Simulation summary

Within DFT (PBE), TiSiO$_4$ in P2, no. 3 (biaxially strained by +2.4% in the (001) plane) is found to have a longest Ti–neighbour distance in the first coordination sphere of 1.842 Å and an ε$_{zz}$ (z normal to the (001) plane) of -1.843 %.
TiMo in Cmmm, no. 65 (16 GPa) was studied in DFT (PBE), where its longest Ti–neighbour distance in the first coordination sphere equals 3.095 Å and its relative change in volume ΔV/V$_0$ equals -7.520 %.
ordered Hf$_{0.75}$Ti$_{0.25}$Te$_2$ in P2/m, no. 10 (biaxially strained by -0.75% in the (001) plane) was studied in PBE+D3(BJ), where its longest Ti–neighbour distance in the first coordination sphere equals 2.784 Å and its ε$_{zz}$ (z normal to the (001) plane) equals 0.339 %.
Within DFT (PBE), ordered Zr$_{0.5}$Ti$_{0.5}$TaIr$_2$Si$_2$ in Pm, no. 6 (biaxially strained by -1% in the (001) plane) is found to have a longest Ti–neighbour distance in the first coordination sphere of 2.997 Å and an ε$_{zz}$ (z normal to the (001) plane) of 0.796 %.
CrTiCN in Cm (+1.2% biaxial strain in the (001) plane) was studied in DFT (PBEsol), where its longest Ti–neighbour distance in the first coordination sphere equals 2.123 Å and its ε$_{zz}$ (z normal to the (001) plane) equals -0.690 %.
Within DFT (PBE), TiCoPtAl in Pmmm (-1.6% biaxial strain in the (001) plane) is found to have a longest Ti–neighbour distance in the first coordination sphere of 2.897 Å and an ε$_{zz}$ (z normal to the (001) plane) of 1.547 %.
HfTi$_2$NiSi$_4$ in Pm, no. 6 (biaxially strained by -2% in the (010) plane) was studied in DFT (PBEsol), where its longest Ti–neighbour distance in the first coordination sphere equals 2.957 Å and its ε$_{zz}$ (z normal to the (010) plane) equals 2.013 %.
Hf3TiN4 in Pmm2 (-2.25% uniaxial strain along [001]) was studied in r2SCAN meta-GGA, where its longest Ti–neighbour distance in the first coordination sphere equals 2.215 Å and its average strain perpendicular to the loading direction equals 0.494 %.
TiGeSi in F222, no. 22 was studied in DFT (PBE), where its longest Ti–neighbour distance in the first coordination sphere equals 2.841 Å.
Within DFT (PBEsol), ordered Zr$_{0.75}$Ti$_{0.25}$O$_2$ in C222, no. 21 is found to have a longest Ti–neighbour distance in the first coordination sphere of 2.026 Å.
Within DFT (PBEsol), BaCa$_2$Ti$_3$O$_9$ in Cmmm, no. 65 (biaxially strained by +1% in the (100) plane) is found to have a longest Ti–neighbour distance in the first coordination sphere of 1.967 Å and an ε$_{zz}$ (z normal to the (100) plane) of -0.671 %.
Within DFT (PBE), TiO$_2$-II in Pbcn, no. 60 is found to have a longest Ti–neighbour distance in the first coordination sphere of 2.124 Å.